## F7 In1 Sr2 (P21/c, #14)
DFT-r2SCAN results
bulk modulus: 74 GPa

## Hf3O (R-3c)
DFT-r2SCAN results
bulk modulus: 158 GPa

## Sc2TiGeN2 (P63/mmc)
DFT-r2SCAN results
bulk modulus: 163 GPa

## C1 Er2 Te1 (R-3m, #166)
r2SCAN+rVV10 results
bulk modulus: 100 GPa

## RbRuF6 (rubidium hexafluororuthenate(V)) (R-3m, #166)
DFT-r2SCAN results
bulk modulus: 19 GPa

## Er4UC4 (C2/m)
DFT-r2SCAN results
bulk modulus: 120 GPa

## RbYMnWO6 (P21)
r2SCAN+U results
bulk modulus: 70 GPa

## CdP2 (Pna21)
DFT-r2SCAN results
bulk modulus: 62 GPa

## Al6 B4 Cu2 O17 (Cm, #8)
r2SCAN+U results
bulk modulus: 136 GPa

## ordered In0.125Ga0.875Bi (F-43m, #216)
r2SCAN+rVV10 results
bulk modulus: 44 GPa

## Cd2 S3 Zn1 (Imm2, #44)
DFT-r2SCAN results
bulk modulus: 66 GPa

## Pt1 Si1 Y2 (Amm2, #38)
DFT-r2SCAN results
bulk modulus: 98 GPa

## Ni4 Si7 Ti4 (I4/mmm, #139)
DFT-r2SCAN results
bulk modulus: 184 GPa

## Bi2 Mn1 Ti4 (I4/mcm, #140)
r2SCAN+rVV10 results
bulk modulus: 86 GPa

## K2NiF4-type CaNdAlO4 (I4mm, #107)
DFT-r2SCAN results
bulk modulus: 176 GPa

## CaMg4Au2 (P42/mnm)
DFT-r2SCAN results
bulk modulus: 56 GPa

## In11 La5 Ni6 (Cmmm, #65)
DFT-r2SCAN results
bulk modulus: 80 GPa

## Ho5 Sb2 Tl2 (Cmce, #64)
DFT-PBEsol results
bulk modulus: 70 GPa

## Cl2 Nb1 Se2 (P-1, #2)
r2SCAN+rVV10 results
bulk modulus: 30 GPa

## Ga1 In1 O7 Zn4 (P63/mmc, #194)
DFT-r2SCAN results
bulk modulus: 164 GPa

## B2 K2 O6 Sn1 (R-3m, #166)
DFT-r2SCAN results
bulk modulus: 85 GPa

## Cd4Al6O12Te (I-43m)
DFT-r2SCAN results
bulk modulus: 107 GPa

## Ag2 Hg1 S3 Se1 Sn1 (Cm, #8)
DFT-r2SCAN results
bulk modulus: 53 GPa

## Ba2 In1 Li2 (C2/c, #15)
DFT-r2SCAN results
bulk modulus: 16 GPa